At the r2SCAN meta-GGA level, an H on metal at an O vacancy holding two H (charge 0) in amorphous indium gallium zinc oxide with an atomic ratio of In:Ga:Zn = 4:1:1 (remark: such values missed their lab check, which had only other elements; a learned potential made the glass; some sites include a lasting rearrangement of the glass) shows a size of the quadrupole coupling C_Q of ²H (mean over 8 sites) of 0.046 MHz, a size of the quadrupole coupling C_Q of ²H (lowest of 8 sites) of 0.016 MHz, a size of the quadrupole coupling C_Q of ²H (highest of 8 sites) of 0.077 MHz and a scatter (1σ) of the size of the quadrupole coupling C_Q of ²H (over 8 sites) of 0.022 MHz. According to r²SCAN ΔSCF, As on Ge's site next to Si on Ge's site in diamond-cubic Ge (Fd-3m) (at the measured lattice, charge +1, atom: Ge with 3 Ge at 2.45 to 2.46 Å and 1 As at 2.50 Å, 2.5 Å from the defect) (remark: such values missed their lab check; one k-point can split like atoms by about 0.3 eV) has a core-level Ge 2p binding-energy shift (relative to the perfect crystal) of 0.55 eV, an initial-state part of the Ge 2p shift (relative to the perfect crystal) of 0.54 eV and a final-state (screening) part of the Ge 2p shift (relative to the perfect crystal) of 0.01 eV. According to r²SCAN+rVV10//rev-vdW-DF2, W(C2H5)F2* dissociation to W(C2H5)F* + F* at the (110) surface of tungsten (remark: the same calculation in rev-vdW-DF2 missed its lab check) has an activation barrier from the adsorbed reactant of 0.39 eV. According to r2SCAN meta-GGA, polar orthorhombic (Pca21) Hf0.5Zr0.5O2 with Y on 6.25% of the cation sites and compensating vacancies on 1.56% of the O sites ((111) film at 0% biaxial strain, one quasi-random Hf15Zr15Y2O63 cell, uniform polarization reversal with the polar and spacer layers swapping roles) (remark: the same calculation in r2SCAN+rVV10 missed its lab check; real films switch at far lower fields) has an intrinsic coercive field from the path's steepest slope (forward) of 10.5 MV/cm and an intrinsic coercive field from the path's steepest slope (backward) of 8.3 MV/cm. According to a mean-field microkinetic model on rev-vdW-DF2 (worse than guessing on published processes), thermal ALD of CoSi2 on Si-terminated CoSi2(111) from Co(EtCp)2, then SiH3Cl (doses: 10 Pa for 2 s then 100 Pa for 10 s, with 5 s purges) (remark: this model missed its lab check; growth from the precursor alone may be false; the model has no sink for the precursor's carbon, so any that stays limits growth; no growth of CoSi2, with solid C favoured; that may be false, as this functional puts deposition too far uphill; not yet steady) has a net Co growth per cycle (300 °C) of 0.016 atoms/nm² and a net Si growth per cycle (300 °C) of 0.032 atoms/nm². At the B2GP-PLYP-D3(BJ)//ωB97X-D3(BJ) level, the gas-phase dissociative electron attachment e⁻ + BCl3(SMe2) → BCl3⁻ + Me2S (remark: not checked against measurements) shows a thermochemical threshold energy at 0 K of 0.21 eV. According to harmonic transition-state theory on RPBE//rev-vdW-DF2, CHCO* dissociation to CHC* + O* at the (111) surface of molybdenum has a log10 of the forward rate constant in s⁻¹ (200 °C) of 5.7, a log10 of the forward rate constant in s⁻¹ (300 °C) of 7.0, a log10 of the forward rate constant in s⁻¹ (400 °C) of 8.0 and a log10 of the backward rate constant in s⁻¹ (300 °C, per site at unit coverages) of -1.0. At the DD-PBE0 on HSE06 geometries level, the point defect V_{Ga} in wurtzite gallium(III) nitride (charge 0, spin 3/2, about C3v symmetry, nucleus: Ga with 4 N at 1.91 to 1.97 Å, 1.91 Å from the atom with the most spin, mean of 3 alike) (remark: the isotropic part lacks core polarization) shows an isotropic ⁶⁹Ga hyperfine coupling a of -26.2 MHz and an axial ⁶⁹Ga hyperfine coupling b (A∥ = a + 2b) of 0.39 MHz. At the optB88-vdW//rev-vdW-DF2 level, the reaction CH2CHCHCCHCH* → CHCHCCHCH* + CH2* on Cu(111) (remark: the same calculation in rev-vdW-DF2 missed its lab check; the saddle has no imaginary mode on a rigid slab) shows an activation barrier from the adsorbed reactant of 1.61 eV. According to r²SCAN+rVV10, bis(cyclopentadienyl)dimethylhafnium adsorbed on a full inhibitor layer of butanal (bound by butanal → C4H8O*; 0.9 per nm²) on a-Si3N4 surface bearing 4.3 NH2 groups and 4.3 NH groups per nm² (1.16 nm² cell) (remark: not checked against measurements; one patch of a glass that a learned potential made; the slab has a lower form) has a molecular adsorption energy (negative if bound) of -0.89 eV. According to HSE06-D3//r²SCAN+rVV10, SbCl3/hydroxylated α-Al2O3(0001), bridging OH density 15.3 nm⁻² (coverage 0.73 per nm², intact) (remark: not checked against measurements) has an adsorption energy (negative if bound) of -1.17 eV. According to PBEsol on HSE06 geometries, N on As's site next to a vacancy of As in zinc-blende GaAs (F-43m) (charge 0, spin 1/2, about C1 symmetry, nucleus: As with 4 Ga at 2.44 to 2.56 Å, 2.56 Å from the atom with the most spin) (remark: this charge is never the stable one; the sign means little, as η is near 1) has a quadrupole coupling eQVzz/h of ⁷⁵As of 29.5 MHz.